Calculated properties

HSE06 on r²SCAN geometries gives a Ga atom (bonded to 4 O; 2.93 Å from the defect) at interstitial H (charge +1; as a hydroxyl; nearest metals Zn at 2.4 Å, Zn at 2.5 Å, Zn at 2.5 Å, In at 2.7 Å and Ga at 2.9 Å) in amorphous InGaZnO₄ (remark: such values missed their lab check; a learned potential made the glass) a gallium-71 quadrupolar coupling C_Q of 22.1 MHz.